1. clean copper (111) surface, reaction Si2Cl6 → Si2Cl5* + Cl* at a full inhibitor layer of aniline (bound by aniline → C6H6N* + ½ H2; 5.4 per nm²), A = 1.48 nm², P = 10 Pa: transition-state theory on rev-vdW-DF2//r²SCAN+rVV10 (remark: not checked against measurements; a surface atom is drawn up, over an unknown barrier; from a constrained structure, not a true saddle; its electronic state is in doubt; the final products' energy is unknown; with estimated vibrations) common logarithm of the net per-site reaction rate in s⁻¹ at 250 °C, competition from other reactions ignored -35.6, common logarithm of the net per-site reaction rate in s⁻¹ at 400 °C, competition from other reactions ignored -27.7, common logarithm of the net per-site reaction rate in s⁻¹ at 550 °C, competition from other reactions ignored -22.6
2. Si0.5Ge0.5(100)-(2×1), with one H on each dimer atom, reaction Si-H* + GeCl4 → Si-Cl* + GeHCl3, 1.22 nm² cell, gas at 10 Pa: transition-state theory on HSE06-D3(BJ)//r²SCAN+rVV10 (remark: r2SCAN+rVV10 missed its lab check on sticking probabilities; one random arrangement of the alloy; with estimated vibrations) common logarithm of the net per-site reaction rate in s⁻¹ at 150 °C, competition from other reactions ignored -9.8, common logarithm of the net per-site reaction rate in s⁻¹ at 250 °C, competition from other reactions ignored -7.8, common logarithm of the net per-site reaction rate in s⁻¹ at 350 °C, competition from other reactions ignored -6.4, common logarithm of the net per-site reaction rate in s⁻¹ at 450 °C, competition from other reactions ignored -5.4
3. bare TiN(100), reaction GaCl3 → GaCl2* + Cl* at a full inhibitor layer of aniline (bound by aniline → C6H6N* + ½ H2; 4.5 per nm²), 1.78 nm² cell, gas at 10 Pa: transition-state theory on optB88-vdW//r²SCAN+rVV10 (remark: not checked against measurements; from a constrained structure, not a true saddle; its electronic state is in doubt; other bonds change too; the product can fall back, so it assumes a further step that takes 1 s; the top may be a constrained point on the way into the layer; with estimated vibrations) common logarithm of the net per-site reaction rate in s⁻¹ at 150 °C, competition from other reactions ignored -9.1, common logarithm of the net per-site reaction rate in s⁻¹ at 250 °C, competition from other reactions ignored -9.7, common logarithm of the net per-site reaction rate in s⁻¹ at 350 °C, competition from other reactions ignored -10.1
4. amorphous SiO2 with 4.1 OH/nm², reaction O-[C3H9Si]* + Co(iPr-amd)2 → O-Co(iPr-amd)* + [C3H9Si]iPr-amd (Co(iPr-amd)2 = bis(N,N'-diisopropylacetamidinato)cobalt) at a full inhibitor layer of (dimethylamino)trimethylsilane (bound by SiMe3(NMe2) + H* → SiC3H9* + C2H7N; 2.8 per nm²), less one molecule per cell,, A = 1.45 nm², P = 10 Pa: transition-state theory on rev-vdW-DF2//r²SCAN+rVV10 (remark: not checked against measurements; a higher saddle may lie on the way; an unconfirmed saddle; one patch of a glass that a learned potential made; the separated products may be too high; the slab has a lower form; with estimated vibrations) common logarithm of the net per-site reaction rate in s⁻¹ at 150 °C, competition from other reactions ignored -39.8, common logarithm of the net per-site reaction rate in s⁻¹ at 250 °C, competition from other reactions ignored -33.2, common logarithm of the net per-site reaction rate in s⁻¹ at 350 °C, competition from other reactions ignored -28.6